## alpha-cobalt diiodide (P-3m1, no. 164)
r2SCAN+U+rVV10 shifted to the HSE06 gap results
zero-frequency electronic refractive index: 2.30
electronic dielectric constant: 5.28
refractive index n (λ = 589 nm): 2.44
long-wavelength birefringence: 0.071
Δn at 589 nm: 0.083
direct absorption onset at α = 1 μm⁻¹: 2.92 eV

## K3BiBr6 (P2_1/c, no. 14)
r2SCAN shifted to the HSE06 gap + spin-orbit coupling results
zero-frequency electronic refractive index: 1.91
electronic dielectric constant: 3.67
refractive index n (λ = 589 nm): 2.02
long-wavelength birefringence: 0.009
Δn at 589 nm: 0.010
constringence: 10

## pyrochlore Ce2Ti2O7
r2SCAN+U shifted to the HSE06 gap results
zero-frequency electronic refractive index: 2.21
electronic dielectric constant: 4.90
refractive index n (λ = 589 nm): 2.33
direct absorption onset at α = 1 μm⁻¹: 2.43 eV
calculated absorption threshold measured from the band-gap energy: 0.16 eV
direct absorption onset at α = 10 μm⁻¹: 2.78 eV

## Rb2Be2Si2O7 (Pnn2, no. 34)
r2SCAN shifted to the HSE06 gap results
zero-frequency electronic refractive index: 1.54
electronic dielectric constant: 2.37
refractive index n (λ = 589 nm): 1.55
long-wavelength birefringence: 0.001
Δn at 589 nm: 0.001
constringence: 77

## BaZnVF7 (P21/c)
r2SCAN+U shifted to the HSE06 gap results
zero-frequency electronic refractive index: 1.55
electronic dielectric constant: 2.40
refractive index n (λ = 589 nm): 1.56
long-wavelength birefringence: 0.017
Δn at 589 nm: 0.018
constringence: 76

## LiAlGeS4 (I-4)
r2SCAN shifted to the HSE06 gap results
zero-frequency electronic refractive index: 2.17
electronic dielectric constant: 4.72
refractive index n (λ = 589 nm): 2.25
long-wavelength birefringence: 0.014
Δn at 589 nm: 0.022
constringence: 21

## RbTl2NpCl6 (R3, no. 146)
r2SCAN+rVV10 shifted to the HSE06 gap results
zero-frequency electronic refractive index: 1.75
electronic dielectric constant: 3.05
refractive index n (λ = 589 nm): 1.78
long-wavelength birefringence: 0.005
Δn at 589 nm: 0.003
constringence: 35

## CsBa2CoO4 (Cmcm, no. 63)
r2SCAN+U shifted to the HSE06 gap results
zero-frequency electronic refractive index: 1.90
electronic dielectric constant: 3.61
refractive index n (λ = 589 nm): 1.96
long-wavelength birefringence: 0.103
Δn at 589 nm: 0.133
constringence: 17

## Cs4AgCa3F12 (Im-3m, no. 229)
r2SCAN shifted to the HSE06 gap results
zero-frequency electronic refractive index: 1.54
electronic dielectric constant: 2.38
refractive index n (λ = 589 nm): 1.58
direct absorption onset at α = 1 μm⁻¹: 2.43 eV
calculated absorption threshold measured from the band-gap energy: 0.05 eV
direct absorption onset at α = 10 μm⁻¹: 5.91 eV

## MgThUO6 (P-31c, no. 163)
r2SCAN shifted to the HSE06 gap results
zero-frequency electronic refractive index: 2.02
electronic dielectric constant: 4.07
refractive index n (λ = 589 nm): 2.06
long-wavelength birefringence: 0.036
Δn at 589 nm: 0.038
constringence: 30

## ZnMnS2 (R3m, no. 160)
r2SCAN shifted to the HSE06 gap results
zero-frequency electronic refractive index: 2.31
electronic dielectric constant: 5.32
refractive index n (λ = 589 nm): 2.42
long-wavelength birefringence: 0.049
Δn at 589 nm: 0.068
constringence: 15

## Na8As2Te (Immm, no. 71)
r2SCAN+rVV10 shifted to the HSE06 gap results
zero-frequency electronic refractive index: 2.57
electronic dielectric constant: 6.62
refractive index n (λ = 589 nm): 2.93
long-wavelength birefringence: 0.088
Δn at 589 nm: 0.167
direct absorption onset at α = 1 μm⁻¹: 1.24 eV

## strontium chromate(VI) (P2_1/c, no. 14)
r2SCAN shifted to the HSE06 gap results
zero-frequency electronic refractive index: 2.03
electronic dielectric constant: 4.10
refractive index n (λ = 589 nm): 2.10
long-wavelength birefringence: 0.082
Δn at 589 nm: 0.091
constringence: 19
expt.: refractive index = 2.01

## BaEuZr2O6 (P4/mmm, no. 123)
r2SCAN shifted to the HSE06 gap results
zero-frequency electronic refractive index: 2.04
electronic dielectric constant: 4.15
refractive index n (λ = 589 nm): 2.12
long-wavelength birefringence: 0.003
Δn at 589 nm: 0.010
direct absorption onset at α = 1 μm⁻¹: 2.43 eV

## Na3Au(S2O3)2·2H2O (P2_1/c, no. 14)
r2SCAN shifted to the HSE06 gap results
zero-frequency electronic refractive index: 1.77
electronic dielectric constant: 3.12
refractive index n (λ = 589 nm): 1.81
long-wavelength birefringence: 0.108
Δn at 589 nm: 0.122
constringence: 28

## K2UMoO6(IO3)2 (P2_1/c, no. 14)
r2SCAN shifted to the HSE06 gap results
zero-frequency electronic refractive index: 1.86
electronic dielectric constant: 3.44
refractive index n (λ = 589 nm): 1.90
long-wavelength birefringence: 0.039
Δn at 589 nm: 0.030
constringence: 27

## Sc6OsO12 (R-3, no. 148)
r2SCAN shifted to the HSE06 gap results
zero-frequency electronic refractive index: 2.30
electronic dielectric constant: 5.31
refractive index n (λ = 589 nm): 2.32
long-wavelength birefringence: 0.198
Δn at 589 nm: 0.126
direct absorption onset at α = 1 μm⁻¹: 1.44 eV

## Sr2CaPbS4 (P2/m, no. 10)
r2SCAN shifted to the HSE06 gap + spin-orbit coupling results
zero-frequency electronic refractive index: 2.39
electronic dielectric constant: 5.71
refractive index n (λ = 589 nm): 2.55
long-wavelength birefringence: 0.028
Δn at 589 nm: 0.041
constringence: 10

## Pr4Si2O7Se3 (I4_1/amd, no. 141)
r2SCAN shifted to the HSE06 gap results
zero-frequency electronic refractive index: 2.27
electronic dielectric constant: 5.15
refractive index n (λ = 589 nm): 2.38
long-wavelength birefringence: 0.015
Δn at 589 nm: 0.014
constringence: 16

## MnGe2F6 (P21/c)
r2SCAN+U shifted to the HSE06 gap results
zero-frequency electronic refractive index: 1.60
electronic dielectric constant: 2.54
refractive index n (λ = 589 nm): 1.62
long-wavelength birefringence: 0.102
Δn at 589 nm: 0.120
constringence: 31

## breathing pyrochlore CuGaCr4S8
r2SCAN shifted to the HSE06 gap results
zero-frequency electronic refractive index: 2.98
electronic dielectric constant: 8.88
refractive index n (λ = 589 nm): 3.56
direct absorption onset at α = 1 μm⁻¹: 1.78 eV
calculated absorption threshold measured from the band-gap energy: 0.15 eV
direct absorption onset at α = 10 μm⁻¹: 2.45 eV

## KNaCd2Br6 (R3, no. 146)
r2SCAN+rVV10 shifted to the HSE06 gap results
zero-frequency electronic refractive index: 1.90
electronic dielectric constant: 3.60
refractive index n (λ = 589 nm): 1.96
long-wavelength birefringence: 0.003
Δn at 589 nm: 0.002
constringence: 17

## IrSeCl (P3m1, no. 156)
r2SCAN+rVV10 shifted to the HSE06 gap results
zero-frequency electronic refractive index: 2.85
electronic dielectric constant: 8.10
refractive index n (λ = 589 nm): 3.15
long-wavelength birefringence: 0.511
Δn at 589 nm: 0.627
direct absorption onset at α = 1 μm⁻¹: 2.64 eV

## Ag2PdAlF6 (P-1, no. 2)
r2SCAN shifted to the HSE06 gap results
zero-frequency electronic refractive index: 1.83
electronic dielectric constant: 3.33
refractive index n (λ = 589 nm): 1.92
long-wavelength birefringence: 0.255
Δn at 589 nm: 0.367
direct absorption onset at α = 1 μm⁻¹: 2.80 eV

## MnTa2O6 (P42/mnm)
r2SCAN+U shifted to the HSE06 gap results
zero-frequency electronic refractive index: 2.20
electronic dielectric constant: 4.85
refractive index n (λ = 589 nm): 2.29
long-wavelength birefringence: 0.031
Δn at 589 nm: 0.014
constringence: 18
expt.: MnTa2O6 (manganotantalite, Pbcn): size of the birefringence = 0.15 (single crystal, at 589 nm)

## AgNbS4 (P1, no. 1)
r2SCAN shifted to the HSE06 gap results
zero-frequency electronic refractive index: 2.75
electronic dielectric constant: 7.55
refractive index n (λ = 589 nm): 3.47
long-wavelength birefringence: 0.385
Δn at 589 nm: 1.246
direct absorption onset at α = 1 μm⁻¹: 2.00 eV

## ZnHfCl6 (P-31c, no. 163)
r2SCAN+rVV10 shifted to the HSE06 gap results
zero-frequency electronic refractive index: 1.88
electronic dielectric constant: 3.54
refractive index n (λ = 589 nm): 1.92
long-wavelength birefringence: 0.038
Δn at 589 nm: 0.044
constringence: 31

## Na6HgBr6Cl2 (Fm-3m, no. 225)
r2SCAN+rVV10 shifted to the HSE06 gap results
zero-frequency electronic refractive index: 1.78
electronic dielectric constant: 3.16
refractive index n (λ = 589 nm): 1.82
constringence: 22
direct absorption onset at α = 1 μm⁻¹: 3.70 eV
calculated absorption threshold measured from the band-gap energy: 0.62 eV

## C15H16O5 (P-1, no. 2)
r2SCAN+rVV10 shifted to the HSE06 gap results
zero-frequency electronic refractive index: 1.73
electronic dielectric constant: 2.99
refractive index n (λ = 589 nm): 1.78
long-wavelength birefringence: 0.279
Δn at 589 nm: 0.351
constringence: 15

## Cs2TlFeO4 (I-4, no. 82)
r2SCAN+U shifted to the HSE06 gap results
zero-frequency electronic refractive index: 1.99
electronic dielectric constant: 3.96
refractive index n (λ = 589 nm): 2.11
long-wavelength birefringence: 0.077
Δn at 589 nm: 0.076
constringence: 8.4

## MoTeO6 (R-3)
r2SCAN shifted to the HSE06 gap results
zero-frequency electronic refractive index: 2.45
electronic dielectric constant: 6.00
refractive index n (λ = 589 nm): 2.63
long-wavelength birefringence: 0.038
Δn at 589 nm: 0.053
constringence: 9.7

## NiSeO3·2H2O (P2_1/c, no. 14)
r2SCAN+U shifted to the HSE06 gap results
zero-frequency electronic refractive index: 1.74
electronic dielectric constant: 3.04
refractive index n (λ = 589 nm): 1.77
long-wavelength birefringence: 0.080
Δn at 589 nm: 0.086
constringence: 43
expt.: refractive index = 1.744 (ahlfeldite, at 589 nm, single value)